Calculated properties

LaCo2Sb2 [I4/mmm, #139] | r2SCAN | average Bader charge of La: 1.52 e | average Bader charge of Co: -0.23 e | average Bader charge of Sb: -0.53 e